| Compound | Space group | Case | Theory | Remark | Result |
|---|---|---|---|---|---|
| reaction Ta(N(CH3)2)2(NH3)* → Ta(HN(CH3)2)(N(CH3)2)(NH2)* on N-terminated ε-TaN(10-11) | - | - | rev-vdW-DF2 | this method missed its lab check | activation barrier from the adsorbed reactant 1.24 eV |
| nitrogen incorporated in place of oxygen in an amorphous oxide of In, Ga and Zn in the atomic ratio 3:2:1 | - | at an O site originally bonded to Ga at 1.98 Å, Ga at 2.11 Å, In at 2.12 Å, In at 2.19 Å, Fermi level at the conduction band minimum, against ½N2 and ½O2 | HSE06 (relaxed in HSE06) | a learned potential made the glass; not checked against measurements, and a related check on crystals missed; one site in one model | formation energy (charge +1) 5.98 eV; formation energy (charge 0) 4.84 eV; formation energy (charge -1) 3.76 eV |
| amorphous indium gallium zinc oxide with an atomic ratio of In:Ga:Zn = 1:3:6 | - | Zn atom (neighbours O at 1.93, 1.98, 2.07 and 2.09 Å; H at 1.83 Å; nearest metal Ga at 2.84 Å; 1.83 Å from the defect) at interstitial H (charge 0; as H on metal; nearest metals Zn at 1.8 Å, Zn at 1.8 Å, Ga at 2.9 Å, Ga at 2.9 Å and Zn at 3.2 Å) | r2SCAN | a learned potential made the glass; the structure isn't a minimum in HSE06; the isotropic part lacks core polarization; this form is never the stable one in HSE06 | isotropic ⁶⁷Zn hyperfine coupling -43.9 MHz; principal ⁶⁷Zn hyperfine value (smallest in size) -32.2 MHz; principal ⁶⁷Zn hyperfine value (middle in size) -46.4 MHz; principal ⁶⁷Zn hyperfine value (largest in size) -53.0 MHz |
| aqueous conversion of [In(C6H6O7)(H2O)4]⁺ (pentagonal bipyramidal, singlet, ligand bound by 1 alcohol OH and 2 carboxyl O, protonated at carboxyl O and coordinated alcohol O) to [In(C6H6O7)(H2O)6]⁺ (pentagonal bipyramidal, singlet, ligand bound by 1 carboxyl O, protonated at alcohol O and carboxyl O) | - | balanced by liquid water; ligand, in any protonation state: citrate | PBE0-D3(BJ)/SMD//B3LYP-D4 with no outer waters | not checked against measurements | standard Gibbs energy change at 25 °C 11.2 kJ/mol |
| amorphous TiO₂ with 4.1×10¹⁴ OH/cm² | - | full inhibitor layer of butanethiol (bound by BuSH + OH* → C4H9S* + H2O), 1.46 nm² cell, 2.7 molecules per nm² | r²SCAN+rVV10 | one patch of a glass that a learned potential made; the full layer is unfavourable at 200 °C and 100 Pa | highest occupied level of the slab (relative to vacuum) -5.80 eV; lowest unoccupied level of the slab (relative to vacuum) -4.23 eV |
| bare NiAl(110) surface | - | surface Al atom (bonded to 6 Ni and 2 Al, and to N of the adsorbate; 0.2 Å above the adsorbate-free surface's top heavy atom) beside intact adsorbed NH3, coverage 1.08 per nm² | RPBE ΔSCF on r²SCAN+rVV10 geometries | its lab check passed, but had no case like this | core-level Al 2p3/2 binding-energy shift (relative to the substrate's own line) 0.36 eV |
| (112̄0)-plane 180° domain wall of wz-Zn₀.₇₅₀Mg₀.₂₅₀O | - | the armchair inversion boundary, one random arrangement of 240 sites | r²SCAN+rVV10 | - | mean bond length of Zn (inside a domain) 1.970 Å; mean bond length of Mg (inside a domain) 1.960 Å; mean bond length of Zn (at the wall) 1.969 Å; mean bond length of Mg (at the wall) 1.957 Å |
| CH₃CH₂CH₃ adsorbed on Si-terminated PtSi(011) (axes b < a < c) | - | - | RPBE//rev-vdW-DF2 | the same calculation in rev-vdW-DF2 missed its lab check | adsorption energy (negative if bound) 0.19 eV; formation energy (against CH4(g) and H2(g)) 1.79 eV |
| adsorbate-free Rh (111) facet | - | C atom (in C2H5Zn; bonded to 2 H, C and Zn) of the adsorbed product of the step ZnEt2 → ZnEt* + Et*, coverage 1.01 per nm² | PBEsol ΔSCF on r²SCAN+rVV10 geometries | not checked against measurements; the product may have lower forms | core-level C 1s binding-energy shift (relative to C bonded to 2 H, C and Zn in gaseous ZnEt2, after adding the adsorbate-free surface's work function) -1.31 eV |
| Al(111) surface carrying 3.6 adsorbed bromine atoms per nm², with no termination before adsorption | - | reaction HBr(g) → Br(surface) + 1/2 H2(g), 0.83 nm² cell | rev-vdW-DF2//r²SCAN+rVV10 | r2SCAN+rVV10 missed its lab check | mean reaction energy (from zero up to this coverage) -1.31 eV |
| 3-atom Al cluster on hydroxylated α-Al₂O₃(0001), with 15.3 bridging OH per nm² | - | unreacted with the surface | r²SCAN+rVV10 | this method missed its lab check; may include a change of the surface itself; rests on an intact structure that is metastable against reacting with the surface | energy of the heaped or upright form less the flat-lying form -1.13 eV |
| monoclinic HfO₂ | P2₁/c | Au_Hf defect, charge +2, spin 1/2, about C1 symmetry | DD-PBE0 on HSE06 geometries | - | net spin on all the Au atoms 0.00 electrons; net spin on all the Hf atoms -0.03 electrons; net spin on all the O atoms 1.03 electrons |
| polar Pca2₁ Hf₀.₅Zr₀.₅O₂ containing Y on 18.8% of cation sites together with compensating O-site vacancies on 4.69% of O sites | - | stress-free, one quasi-random Hf13Zr13Y6O61 cell | HSE06 | the polar phase is strongly distorted; a more distorted form of the stress-free polar phase is lower | mean static permittivity (at fixed strain) 25.1; static permittivity along the long axis a (at fixed strain) 20.9; static permittivity along b (at fixed strain) 23.9; static permittivity along the polar axis c (at fixed strain) 30.5 |
| reaction cod* → cyclo[CCH2CH2CHCHCH2CH2CH]* + H* on Ru(0001) | - | cod: 1,5-cyclooctadiene | harmonic transition-state theory on r²SCAN+rVV10//rev-vdW-DF2 | the same calculation in rev-vdW-DF2 missed its lab check on barriers | log10 of the forward rate constant in s⁻¹ (200 °C) 12.5; log10 of the forward rate constant in s⁻¹ (300 °C) 12.6; log10 of the forward rate constant in s⁻¹ (400 °C) 12.7; log10 of the backward rate constant in s⁻¹ (300 °C, per site at unit coverages) 7.5; log10 of the reaction probability per collision from the gas (300 °C) 0.0 |
| gas-phase dissociative ionization e⁻ + Hdmap → dmap + H⁺ + 2 e⁻ | - | parent molecule: 1-dimethylamino-2-propanol, dmap: 1-dimethylamino-2-propoxyl radical | B2GP-PLYP-D3(BJ)//ωB97X-D3(BJ) | this method's mean absolute error is over its lab check's limit | thermochemical threshold energy at 0 K 18.04 eV |
| the gas-phase reaction Mg(vinyl)2 → MgH(vinyl) + C2H2 | - | - | transition-state theory on CCSD(T)//PBE0-D3(BJ) | not checked against measurements | log10 of the high-pressure rate constant in s⁻¹ (200 °C) -8.8; log10 of the high-pressure rate constant in s⁻¹ (300 °C) -4.9; log10 of the high-pressure rate constant in s⁻¹ (400 °C) -2.2 |
| isolated neutral In–Hg diatomic system | - | lowest electronic state found, relative to the separate atoms | scalar-relativistic PBE0 | not checked against measurements | interaction energy (0.4 Å apart) 8557.5 eV; interaction energy (0.45 Å apart) 5973.5 eV; interaction energy (0.5 Å apart) 4315.8 eV; interaction energy (0.6 Å apart) 2416.4 eV; interaction energy (0.7 Å apart) 1398.6 eV; interaction energy (0.8 Å apart) 832.5 eV |
| vacuum-separated ZrO₂ (011) slab containing 8 cation planes and constructed from the non-centrosymmetric orthorhombic structure (space group Pca2_1) | - | polar axis c, at -1.5% biaxial strain, with 1 × (OH⁻ added on the positive face and H⁺ added on the negative face) per 37 Å² cell | HSE06 on r²SCAN+rVV10 geometries | this method missed its lab check; sensitive to the arrangement of H; the k-mesh can miss a band edge | ionisation energy (from the bulk band edge, polarization's positive face) 8.01 eV; ionisation energy (from the bulk band edge, polarization's negative face) 6.96 eV |
| CeMg2Si2-type Pd₂BaAs₂ | - | r2SCAN structure | PBEsol + Boltzmann transport with a constant relaxation time | the same calculation in r2SCAN missed its lab check on Hall coefficients for a constant mean free path | ordinary weak-field Hall coefficient at 295 K (negative if electron-like) (field along a) 1.88 ×10⁻¹⁰ m³/C; ordinary weak-field Hall coefficient at 295 K (negative if electron-like) (field along c) -1.42 ×10⁻¹⁰ m³/C; ordinary weak-field Hall coefficient at 295 K (negative if electron-like) (averaged over directions) 0.783 ×10⁻¹⁰ m³/C |
| Ta_5 on ML 1T-HfS₂ | - | lowest form found, unreacted with the surface | r²SCAN+rVV10 | this method missed its lab check; a much lower form may have been missed; rests on an intact structure that is metastable against reacting with the surface; the program warned about an electronic state | energy to split into adsorbed clusters of 3 and 2 atoms 3.81 eV |
| ZnGaInO₄ | P2/m | Mg_Zn defect, Ga and Zn ordered in rows, charge 0, Cs symmetry, atom: the defect's Mg, with 5 O as neighbours | HSE06 at r²SCAN's lattice | - | single-atom (Einstein) wavenumber (stiffest axis, with all other atoms held) 403 cm-1 |
| α-quartz SiO₂ | - | Agᵢ defect, net spin 0 μB at charge +1 and 1 μB at charge 0 | HISS | one charge is never the lowest (negative U); one vibration describes it poorly; such barriers missed their lab check, and real ones can be far lower | Marcus capture barrier (electron capture at charge +1) 0.00 eV |
| reaction Cu(hfac)(cod)* + H* → Cu(cod)* + Hhfac* on Al-terminated θ-CuAl2(001) | - | Hhfac: hexafluoroacetylacetone (enol), cod: 1,5-cyclooctadiene, hfac: hexafluoroacetylacetonate | harmonic transition-state theory on r²SCAN+rVV10//rev-vdW-DF2 | the same calculation in rev-vdW-DF2 missed its lab check on barriers; the barrier may be far too high, as the path may not begin at the reactant's lowest pose; only an estimate, as no saddle converged | log10 of the backward rate constant in s⁻¹ (300 °C, per site at unit coverages) 0.9 |
| interstitial H near the interface of pseudomorphic Al0.25Ga0.75N on GaN(0001) | - | 2.5 Å into the Al0.25Ga0.75N from interface 1, the Ga face, (0001), of GaN against Al0.25Ga0.75N, bonded to 1 Ga + 1 N at charge +1, bonded to 1 Al + 2 Ga at charge -1 | TASK | one site in one model; one charge is only metastable; its depth differs with its charge; the same calculation in HSE06 missed its lab check | transition level above valence band of GaN (+1/0) 3.32 eV |
| 3C-SiC | F-43m | K on C's site, charge +3, no free-carrier scattering | PBEsol (partly with r²SCAN force constants) + T-matrix and Boltzmann transport | the same calculation in r2SCAN missed its lab check on dopants that give free carriers; the defect's scattering is probably a little low; may not be converged in the phonon mesh; rough, as it's largely extrapolated to long waves; from a small supercell, whose images affect the defect strongly | lattice thermal conductivity at 300 K (1e21 defects/cm³) 63.2 W/(m K) |
| short-circuited Ir(110)/wurtzite AlN(0001)/Ir(110) capacitor | - | 8 cation planes thick, fcc Ir strained to fit the film, abrupt single-domain model | PBEsol on r²SCAN+rVV10 geometries | the same calculation in r2SCAN+rVV10 missed its lab check; includes any change in the interface's bonding | change in the electron barrier on polarization switching (pointing away from the electrode minus toward it) 0.48 eV |
| methylated silica glass (SiCOH) with three Si atoms per methyl group (simulation cell Si₃₀C₁₀O₅₅H₃₀) | - | one NH3 molecule, at one cell's bottleneck, in a ring of 13 Si and 13 O atoms, centred 1.11 Å from the nearest atom of the undisturbed glass, closest contact H to H 2.08 Å | r²SCAN+rVV10 | not checked against measurements; the glass is a bond-switching model; a lower path may be missing; the top is approximate, as no saddle converged | barrier to permeation (highest point of the easiest path through the glass, relative to the free gas) 0.23 eV; barrier to diffusion (highest point of the easiest path through the glass, relative to the lowest site) 0.77 eV; zero-point correction to the barrier to permeation 0.08 eV |
| Mo(N(CH3)2)4 adsorbed on Si-terminated hexagonal MoSi2(10-11) | - | - | rev-vdW-DF2 | - | shortest bond from adsorbate Mo to surface Si 2.56 Å; shortest bond from adsorbate N to surface Si 1.83 Å; longest Mo-N bond length within the adsorbate 2.42 Å; longest C-N bond length within the adsorbate 1.49 Å |
| HfSiO4 | I41/amd | N on O's site next to a vacancy of O, charge +2, spin 1/2, about Cs symmetry, nucleus: Si with 3 O at 1.63 Å and 1 N at 1.77 Å, 1.77 Å from the atom with the most spin | r²SCAN on HSE06 geometries | - | net spin on the atom (in its Voronoi cell) 0.009 electrons |
| gas-phase dissociative ionization e⁻ + HfMe4 → HfMe3⁺ + CH3 + 2 e⁻ | - | - | B2GP-PLYP-D3(BJ)//ωB97X-D3(BJ) | not checked against measurements | thermochemical threshold energy at 0 K 9.68 eV |
| α-Ga₂O₃ | - | C_Ga defect | HSE06 | this method missed its lab check | highest stable charge 1 e; lowest stable charge 0.00 e |
| amorphous indium-zinc oxide (1:3 In:Zn) | - | O atom (bonded to 2 In and 2 Zn at 1.99 to 2.20 Å), defect-free, quenched sample 1 | HSE06 on r²SCAN geometries | such values missed their lab check; a learned potential made the glass | quadrupole coupling C_Q of ¹⁷O 2.38 MHz |